DFT results

According to DFT-LDA, the B20 NiSi (001) surface (film 8.9 angstroms in thickness) has an average DOS within approximately ±0.2 eV of the Fermi level of 0.308 states/eV per atom.
At the r2SCAN+rVV10 level, P substituting for Te (site 4 of 5) in W2Mo2Te5SSe2 (space group Cm) (1 in 10) shows an a-axis length of 28.04 angstrom, a lattice parameter b of 3.423 angstrom, a cell parameter along the c axis of 5.908 angstrom, an average of the 3 shortest interatomic distances from the doping site of 2.403 angstrom and a change in average atomic volume of -1.522 %.
According to DFT-LDA, the Heusler TiRu2Al (110) surface (film 17.0 angstroms in thickness) (remark: doubtful: it includes the strain energy of another functional's geometry) has a surface energy per unit area of 2.66 J m-2.
At the GGA-PBEsol level, antimony substituting for silicon (6-fold site) in Ge3 N8 Si2 Sn1 (space group R3m) (on 1 of 4 sublattice sites) shows a ΔE_sub of 4.87 eV.
According to r2SCAN+rVV10, arsenic substituting for germanium in C2 Ge1 Si3 (space group I-4m2) (on 1 of 5 sublattice sites) has an average DOS within approximately ±0.4 eV of the Fermi level of 0.110 states/eV per atom.
According to GGA-PBEsol, the ferroelectric orthorhombic HfO2 (100) surface (film 10.4 angstroms in thickness) has an EA of 3.01 eV. Experiment gives HfO2 (phase not stated) an electron affinity of 2.7 eV.
At the GGA-PBEsol level, the (010) surface of GdYGe2 (space group Amm2) (4.3 Å film) shows a largest on-site spin moment of 7.048 μB.
At the GGA-PBE level, the (0001) surface of hcp Zn (space group P63/mmc) (7.4 Å film) shows a work function of 4.34 eV. In the lab, the (0001) surface of Zn (P63/mmc) shows a work function of 4.26 eV ((0001) face, photoelectric).